| Compound | Space group | Theory | Computed electronic band gap [eV] |
|---|---|---|---|
| Ta2Ti2NaN5 | C2/m | r2SCAN | 0.00 |
| orthorhombic SnCsBr3 | Pnma | HSE06+D3 | 1.22 |
| BSe | C2/m | HSE06 | 3.00 |
| Sn4Be5Cu4Li6SiS20 | I-4 | r2SCANh | 2.68 |
| Mo2Ta2O11 | R-3m | GW (G0W0 from r2SCAN) | 4.57 |
| Th3SbN3 | C2/m | an optimally tuned hybrid with spin-orbit coupling | 1.20 |
| Au2K4Se | I4/mmm | HSE06 | 1.51 |
| NH4ZnF3 | P-4m2 | HSE06 | 6.08 |